Simulation summary

## α-cristobalite SiO$_{2}$(101) with a single-silanol density of 4.9 nm⁻², reaction O-InMe2* + H → O-InMe* + CH4 (ligand's removal by a hydrogen atom; following O-H* + InMe3 → O-InMe2* + CH4; the grafted In is bonded to one O and one OH of the surface), simulation cell of area 1.63 nm²
r²SCAN+rVV10 results
remark: not checked against measurements; a lower path may exist; an electron probably moves, or a bond changes, on adsorption; the surface has already gained unpaired spins
transition-state energy above the adsorbed reactants: 0.12 eV